First-principles data

spin-polarized r2SCAN+rVV10 on geometries relaxed without spin predicts that a shorted MFM stack of CoAl(110)/o-HfO2(001) (Pca21)/CoAl(110) (MFM stack with abrupt interfaces, single-domain FE of 8 cation layers, CsCl-type CoAl strained to the FE lattice, P counted from nonpolar cubic fluorite) (remark: the same calculation in HSE06 missed its lab check; the electrode is strained by up to 7.3%) has a Φp (P pointing toward the interface) of 2.06 eV.